Computed values

crystal, space group, case, functional, remark, result
chd adsorbed on Mo(110) precovered with 1.7 C6H6 per nm², -, "1.75 nm² cell, chd: 1,3-cyclohexadiene", r²SCAN+rVV10//rev-vdW-DF2, the same calculation in rev-vdW-DF2 missed its lab check on clean surfaces, chemisorption or physisorption energy (negative if bound) -2.85 eV
monoclinic HfO2, P21/c, "C on O's site next to S on O's site, in its lowest form at each charge", DD-r²SCAN, not checked against measurements, lowest principal value of the force dipole tensor at defect charge q = 0 (positive when it dilates the crystal) 2.3 eV; median of the three elastic dipole tensor eigenvalues for the defect with charge 0 (positive when the crystal tends to expand) 5.9 eV; largest eigenvalue of the defect force-dipole tensor at charge 0 (positive when the defect expands the lattice) 25.5 eV
amorphous In-Ga-Zn oxide (In:Ga:Zn = 1:4:1), -, "O atom (bonded to 3 Ga; 3.26 Å from the defect) at an O vacancy (charge 0; the missing O was bonded to 1 In, 1 Ga and 1 Zn; nearest metals Ga at 1.5 Å, In at 1.8 Å, Zn at 2.5 Å, Ga at 3.3 Å and Ga at 3.5 Å)", LAK on r²SCAN geometries, such values missed their lab check; a learned potential made the glass, ¹⁷O quadrupole coupling constant (C_Q) 3.91 MHz
a-InGaZnO (In:Ga:Zn = 4:1:1), -, "O atom (bonded to 3 In; 1.81 Å from the defect) at interstitial H (charge -1; as a hydroxyl; nearest metals In at 2.5 Å, In at 2.7 Å, In at 2.8 Å, In at 3.2 Å and In at 3.3 Å)", r2SCAN, "not checked against measurements; a learned potential made the glass; metals trap two of the electrons, and in HSE06 such forms are almost never as stable as charge +1; includes a lasting rearrangement of the glass; without the cell's charged background, about 0.2 eV higher per unit of positive charge; with the core hole its sign may differ", initial-state O 1s core-level binding energy shift relative to the O average in the defect-free film -0.19 eV; initial-state chemical shift of the O 1s XPS binding energy from the same atom's defect-free value 0.33 eV
the reaction CNC(CH3)NC* + O* → CNC(CH2)NC* + OH* on Ni(111), -, -, harmonic transition-state theory on RPBE//rev-vdW-DF2, -, "200 °C forward rate constant per site at unit coverages, log10(k/s⁻¹) -4.2; 300 °C forward rate constant per site at unit coverages, log10(k/s⁻¹) -1.4; 400 °C forward rate constant per site at unit coverages, log10(k/s⁻¹) 0.7; log10 of the backward rate constant in site⁻¹ s⁻¹ at 300 °C and unit coverages 6.5"
gaseous GaO2, -, name: gallium dioxide, G0W0@ωB97X-D3(BJ)//ωB97X-D3(BJ), not checked against measurements, "E_B of occupied level 7 (numbered from the HOMO, degenerate levels grouped) 15.8 eV; E_B of occupied level 8 (numbered from the HOMO, degenerate levels grouped) 15.9 eV; E_B of occupied level 9 (numbered from the HOMO, degenerate levels grouped) 25.8 eV; E_B of occupied level 10 (numbered from the HOMO, degenerate levels grouped) 28.4 eV; E_B of occupied level 11 (numbered from the HOMO, degenerate levels grouped) 28.5 eV; E_B of occupied level 12 (numbered from the HOMO, degenerate levels grouped) 29.1 eV"
the second transition state in the aqueous cleavage of the Ge-O bond of Ge(OH)3-OH by acid hydrolysis with H3O⁺, -, "3 further explicit waters, etchant at 1 mol/L, associative path; at this point: Ge-O breaks and H transfer", ωB97M-V/SMD//B3LYP-D4, -, Wiberg bond index (WBI) for the Ge-O bond to the departing group 0.31; IAO partial charge of the central Ge 1.75 e; IAO partial charge of the leaving oxygen atom -0.70 e
4H-SiC(11-20) slab with the remaining surface sites capped by H atoms, -, "reaction SiCl3CH3(g) → SiCl2CH3* + Cl* (dissociative adsorption; SiCl2CH3 goes to the C atom and Cl to the Si atom) at two bonded surface atoms (bare Si and bare C), 1.07 nm² cell", transition-state theory on RPBE//r²SCAN+rVV10, r2SCAN+rVV10 missed its lab check on barriers, log10 of the barrier-crossing rate in s⁻¹ per vacant site from the gas phase at 1100 °C and 1 Torr -3.8; log10 of the barrier-crossing rate in s⁻¹ per vacant site from the gas phase at 1350 °C and 1 Torr -3.1; log10 of the barrier-crossing rate in s⁻¹ per vacant site from the gas phase at 1600 °C and 1 Torr -2.5